amorphous Si3N4 with 4.3×10¹⁴ cm⁻² NH2 and 4.3×10¹⁴ cm⁻² NH, reaction N-H* + MoCl5 → N-MoCl4* + HCl at a full inhibitor layer of methanesulfonic acid (bound by MeSO3H + NH2* → CH3SO3* + NH3; 3.4 per nm²), less one molecule per cell,, 1.16 nm² cell / r2SCAN+rVV10 (remark: one patch of a glass that a learned potential made; the slab has a lower form) / reacting Mo-N distance at the transition state 1.84 Å / reacting N-H distance at the transition state 1.45 Å / reacting Mo-Cl distance at the transition state 3.39 Å / reacting H-Cl distance at the transition state 1.46 Å
AuAl (P2_1/m, monoclinic), Al-on-Au antisite (AlAu), the 2e Au site whose nearest neighbor is Al at 2.59 Å, cell with β = 92° / r2SCAN / relaxation volume (240-site supercell) 0.5 Å³ / distance from the defect atom to the nearest Au atom 2.70 Å / displacement of the Al defect atom from the center of its site 0.14 Å / Bader charge of the Al defect atom 0.69 e
amorphous InGaZnO4 (cooled at 270 K/ps), O atom (bonded to 1 In, 2 Ga and 1 Zn; 2.62 Å from the defect) at an O vacancy holding one H (charge +1; as H on metal; the missing O was bonded to 2 In and 1 Ga; nearest metals Ga at 1.9 Å, In at 2.3 Å, In at 2.6 Å, Zn at 2.8 Å and In at 3.1 Å) / HSE06 on r2SCAN geometries (remark: such values missed their lab check; a learned potential made the glass) / quadrupole coupling C_Q of ¹⁷O 3.05 MHz
Al3Sc, densely packed, square-faceted A step on the (111) facet, L12 structure, unreconstructed, one layer high, from the vicinal (223) surface with terraces 11.6 Å wide, second lowest-energy edge termination in PBEsol at midway chemical potentials, whose least coordinated atom is Al with 7 neighbours, with 0.33 fewer Sc atoms per period than the crystal and its terraces would have / PBEsol (remark: the same calculation in r2SCAN+rVV10 missed its lab check) / step formation energy per period (chemical potentials midway between the pure elements' limits) 783 meV / step formation energy per length (chemical potentials midway between the pure elements' limits) 136.0 meV/Å / step formation energy per period (Al-rich, at pure Al's chemical potential) 470 meV / step formation energy per period (Sc-rich, at pure Sc's chemical potential) 1097 meV
isolated neutral He–Ta diatomic system, lowest electronic state found, classical scattering by the repulsive part of the potential, by centre-of-mass energy / scalar-relativistic PBE0 (remark: not checked against measurements) / momentum-transfer cross section (at 100 eV) 1.73 Å² / momentum-transfer cross section (at 300 eV) 0.897 Å² / momentum-transfer cross section (at 1000 eV) 0.385 Å² / momentum-transfer cross section (at 3000 eV) 0.155 Å²
amorphous SiO2 with 4.1 OH per 100 Å² of surface, reaction O-H* + MoO2Cl2 → O-MoO2Cl* + HCl at a full inhibitor layer of butyl(dimethylamino)dimethylsilane (bound by SiMe2(nBu)(NMe2) + H* → SiC6H15* + C2H7N; 2.1 per nm²), less one molecule per cell,, 1.45 nm² cell, gas at 10 Pa / transition-state theory on r2SCAN+rVV10 (remark: not checked against measurements; one patch of a glass that a learned potential made; the slab has a lower form; with estimated vibrations) / Arrhenius activation energy of the reaction from the adsorbed state (400 °C) 0.60 eV / log10 of the prefactor of the reaction from the adsorbed state in s⁻¹ (400 °C) 11.8 / log10 of the rate constant of the reaction from the adsorbed state in s⁻¹ (400 °C) 7.3 / log10 of the reverse rate constant in s⁻¹ (400 °C) 9.4 / Arrhenius activation energy of desorption of the gaseous product (400 °C) 0.41 eV / log10 of the prefactor of desorption of the gaseous product in s⁻¹ (400 °C) 15.6
amorphous In-Zn-O with In:Zn = 1:1, In atom (bonded to 5 O at 2.06 to 2.21 Å), defect-free, quenched sample 4 / r2SCAN with semicore states (remark: such values missed their lab check, which had only other elements; a learned potential made the glass) / quadrupole coupling C_Q of ¹¹⁵In 221 MHz
F-doped In2O3 (Ia-3, 4.17% of O sites substituted, 1.9×10²¹ cm⁻³), periodic array of neutral dopants, at the undoped r2SCAN lattice, no spin-orbit coupling / HSE06 on r2SCAN geometries (remark: not checked against measurements) / Fermi level above the conduction band edge (undoped host with as many electrons in jellium) 1.774 eV
As-site-doped GaAs (F-43m) with 6.9×10²⁰ N atoms per cm³ (3.12% of that sublattice), periodic array of neutral dopants, at the undoped r2SCAN lattice, no spin-orbit coupling / TASK on r2SCAN geometries (remark: the same calculation in HSE06 missed its lab check) / calculated change in the band gap on doping (between the host-like band edges) -0.631 eV
gaseous SiEt3Cl⁺, doublet, cation of: chlorotriethylsilane / ωB97X-D3(BJ) / zero-point energy 5.387 eV
SiH3 on Ru(0001) with every fcc hollow filled by H, coverage 0.99 per nm², intact / vdW-DF2 (remark: a bond of the surface opens) / shortest bond from adsorbate H to surface Ru 1.72 Å
Zn/Ta-substituted SrTiO3 in the perovskite structure (1 Ti-site Zn and 2 Ti-site Ta per 8 f.u.), lowest arrangement found, stress-free, space group P1 / r2SCAN+rVV10 (remark: not checked against measurements; its symmetry isn't settled) / mean bond length of Sr 2.735 Å / shortest bond of Sr 2.569 Å / effective coordination number of Sr 10.9 / largest displacement of Sr from its ideal site 0.18 Å / mean bond length of Ti 1.947 Å / shortest bond of Ti 1.849 Å